Computed values

trigonal Bi<sub>3</sub>In<sub>4</sub>Au<sub>3</sub> (space group #156) | hybrid DFT (HSE06) | density of states within about 0.4 eV of the Fermi level 0.353 states/eV per atom
Ba2FeNbO6 (space group P4/mmm), neutral Fe-on-Nb antisite, 40-atom cell | r2SCAN+rVV10 (remark: not the ground state) | density of states within about 0.4 eV of the Fermi level 0.050 states/eV per atom | spin polarisation near the Fermi level 37.48 % | net spin moment of the cell 23 μB | largest spin moment on one atom 4.050 μB
Ag2GaSnSe4 (space group I-4), neutral Ga-on-Sn antisite, 40-atom cell | TM | density of states within about 0.4 eV of the Fermi level 0.254 states/eV per atom
rhombohedral Ni<sub>2</sub>CoTi<sub>2</sub>Si<sub>10</sub> (space group #166), V<sub>Si</sub><sup>0</sup> (next to 1 Co, 3 Ni and 6 Si), periodic cell with 45 atoms | GAM | density of states within about 0.4 eV of the Fermi level 0.344 states/eV per atom
tetragonal SnIn<sub>3</sub> (space group #139) | DFT (PBEsol) (remark: doubtful) | density of states within about 0.4 eV of the Fermi level 0.396 states/eV per atom
monoclinic Al<sub>4</sub>Pt<sub>2</sub>Cr (space group #12), Ge<sub>Al</sub> (11-fold site), sublattice concentration 1/24 | DFT (r2SCAN) | density of states within about 0.4 eV of the Fermi level 0.172 states/eV per atom | spin polarisation near the Fermi level -1.20 % | net spin moment of the cell 0.104 μB | largest spin moment on one atom 3.298 μB
trigonal ordered SnS<sub>0.75</sub>Se<sub>0.25</sub>Te (space group #156) | GAM | density of states within about 0.4 eV of the Fermi level 0.287 states/eV per atom
perovskite TiLaO<sub>3</sub> (space group #62) | r2SCAN+D3(BJ)-ATM | density of states within about 0.4 eV of the Fermi level 0.472 states/eV per atom
SrZnGa3 (space group Fmm2) | r2SCAN+SOC | density of states within about 0.4 eV of the Fermi level 0.303 states/eV per atom
tetragonal Pd<sub>12</sub>Hf<sub>3</sub>Mg (space group #123), V<sub>Hf</sub><sup>0</sup> (site 2 of 2), periodic cell with 32 atoms | DFT (r2SCAN) (remark: doubtful) | density of states within about 0.4 eV of the Fermi level 0.617 states/eV per atom
tetragonal In<sub>5</sub>Ti<sub>2</sub>Zr (space group #139), V<sub>Ti</sub><sup>0</sup>, periodic cell with 32 atoms | r2SCAN+SOC | density of states within about 0.4 eV of the Fermi level 0.522 states/eV per atom
rhombohedral GaZnAg<sub>2</sub>Sc<sub>4</sub> (space group #166), Mg<sub>Sc</sub> (next to 4 Ag, 3 Ga and 1 Zn), sublattice concentration 1/16 | DFT (r2SCAN) | density of states within about 0.4 eV of the Fermi level 0.705 states/eV per atom